DFT results

formula	system	method	remark	result
B on W's site in amorphous W2C	mean over sites	RPBE on r2SCAN geometries	not checked against measurements; a learned potential made the glass	site-substitution energy against elemental bulk B and W 0.90 eV
Si/Ti-terminated TiSi(210) with one Ti atom 3.1 Å below the surface replaced by Pt	axes b < c < a	rev-vdW-DF2	this method missed its lab check on pure metals	Pt_Ti defect formation energy with chemical potentials from solid Pt and solid Ti 1.50 eV; segregation energy ΔE_seg referenced to a like site 5.1 Å beneath the surface (negative values favour this site) -0.23 eV
substitutional Zr at the Mo site 0.1 Å below the Mo/Si-terminated (110) surface of tetragonal MoSi2	-	BEEF-vdW on rescaled rev-vdW-DF2 geometries	the same calculation in rev-vdW-DF2 missed its lab check on pure metals	Zr_Mo defect formation energy with chemical potentials from solid Zr and solid Mo -0.54 eV; segregation energy ΔE_seg referenced to a like site 4.6 Å beneath the surface (negative values favour this site) -1.61 eV
one zirconium atom incorporated on the aluminum sublattice of CoAl at 4.1 Å below the Al/Co-terminated (110) face	-	BEEF-vdW on rescaled rev-vdW-DF2 geometries	the same calculation in rev-vdW-DF2 missed its lab check on pure metals	Zr_Al defect formation energy with chemical potentials from solid Zr and solid Al 0.95 eV
Sb in place of one Si atom 2.1 Å below the Sc-terminated ScSi(010) surface	axes c < a < b	RPBE on rescaled rev-vdW-DF2 geometries	the same calculation in rev-vdW-DF2 missed its lab check on pure metals	ΔE for host + SbH3(g) → host with Sb in place of one Si + 3/2 H2(g) + Si(s) -0.23 eV
Mg-doped stepped Ru(10-15) (one dopant atom on the Ru site 3.9 Å below the surface)	-	BEEF-vdW on rescaled rev-vdW-DF2 geometries	the same calculation in rev-vdW-DF2 missed its lab check on pure metals	Mg_Ru defect formation energy with chemical potentials from solid Mg and solid Ru 0.41 eV
one As solute atom at a substitutional site 1.7 Å under the FM Ni(100) surface	-	BEEF-vdW on rescaled rev-vdW-DF2 geometries	the same calculation in rev-vdW-DF2 missed its lab check on pure metals	E_f(As_Ni) vs. AsH3(g) − 3/2 H2(g) and FM solid Ni -1.06 eV; segregation energy ΔE_seg referenced to a like site 5.2 Å beneath the surface (negative values favour this site) 0.12 eV
one W atom replacing one Al atom 5.7 Å under the Al-terminated (100) face of NiAl	-	RPBE on rescaled rev-vdW-DF2 geometries	the same calculation in rev-vdW-DF2 missed its lab check on pure metals; the clean slab may be magnetic	W_Al defect formation energy with chemical potentials from solid W and solid Al 2.41 eV
one iridium atom incorporated on the aluminum sublattice of RhAl at 2.2 Å below the Al/Rh-terminated (110) face	-	RPBE on rescaled rev-vdW-DF2 geometries	the same calculation in rev-vdW-DF2 missed its lab check on pure metals	Ir_Al defect formation energy with chemical potentials from solid Ir and solid Al 3.30 eV; segregation energy ΔE_seg referenced to a like site 4.3 Å beneath the surface (negative values favour this site) -0.21 eV
substitutional Zn on the Ti site in amorphous Ti35Al15N50	site-averaged	r²SCAN	not checked against measurements; a learned potential made the glass	site-substitution energy against elemental bulk Zn and Ti 2.63 eV
substitutional Sn on the Ni site in amorphous Ni55W45	site-averaged	PBEsol on r2SCAN geometries	not checked against measurements; a learned potential made the glass	site-substitution energy against elemental bulk Sn and Ni 0.91 eV
Zr in place of one Rh atom in the top plane of the Rh(100) surface	-	RPBE on rescaled rev-vdW-DF2 geometries	the same calculation in rev-vdW-DF2 missed its lab check on pure metals	Zr_Rh defect formation energy with chemical potentials from solid Zr and solid Rh -2.38 eV; segregation energy ΔE_seg referenced to a like site 3.7 Å beneath the surface (negative values favour this site) -0.40 eV